First-principles data

With r2SCAN+U, we obtain for Ru2WO6 (Pna21) a cell volume per atom of 10 Å3/atom.